LDA run on UAl3 (Pm-3m) (remark: not the ground state; doubtful) finished: average Fermi velocity = 1.961 10⁵ m/s
r²SCAN run on Bi2 Hg1 (P-3m1, No. 164) (remark: doubtful) finished: average Fermi velocity = 6.762 10⁵ m/s
LDA run on Al1 Mo1 (Fd-3m, No. 227) (remark: doubtful) finished: average Fermi velocity = 4.494 10⁵ m/s
MS0 run on Al1 Au1 Sr2 (R3m, No. 160) (remark: doubtful) finished: average Fermi velocity = 3.657 10⁵ m/s
vdW-DF3-opt1 run on Cu1 Pd2 V1 (P4/mmm, No. 123) (remark: doubtful) finished: average Fermi velocity = 3.369 10⁵ m/s
GGA-PBEsol run on Au1 Bi1 Sn1 (F-43m, No. 216) finished: average Fermi velocity = 7.645 10⁵ m/s
r²SCAN run on Cr1 Ir1 (Pmma, No. 51) (remark: doubtful) finished: average Fermi velocity = 3.818 10⁵ m/s
HSE03 run on Au1 Ca2 Pt1 (P4/mmm, No. 123) finished: average Fermi velocity = 8.104 10⁵ m/s
r²SCAN run on Cu1 La1 Pd1 Y1 (F-43m, No. 216) (remark: doubtful) finished: average Fermi velocity = 4.312 10⁵ m/s
r²SCAN run on Ba2Ag (P-3m1) (remark: doubtful) finished: average Fermi velocity = 3.346 10⁵ m/s
GGA-PBEsol run on Ca1 Pb1 (P4/mmm, No. 123) (remark: doubtful) finished: average Fermi velocity = 9.253 10⁵ m/s
AM05 run on PtCu3 (Pm-3m) finished: average Fermi velocity = 5.881 10⁵ m/s
HISS run on Ba2 Ga1 Pt1 (R3m, No. 160) (remark: doubtful) finished: average Fermi velocity = 2.976 10⁵ m/s
mBEEF run on Al2 Mo1 Ti1 (Imm2, No. 44) finished: average Fermi velocity = 2.744 10⁵ m/s
N12-SX run on Ba1 Mg3 (Fm-3m, No. 225) (remark: doubtful) finished: average Fermi velocity = 4.023 10⁵ m/s
GGA-PBEsol run on TiTaMoCo (F-43m) finished: average Fermi velocity = 3.214 10⁵ m/s, modulus of rigidity (Hill average) = 99.44 GPa, VRH-averaged elastic modulus E = 258.9 GPa, second-order elastic constant C11 = 390.2 GPa, second-order elastic constant C12 = 131.3 GPa, second-order elastic constant C44 = 83.27 GPa
r²SCAN+SOC run on Al1 In1 Pd2 (P4/mmm, No. 123) (remark: doubtful) finished: average Fermi velocity = 8.538 10⁵ m/s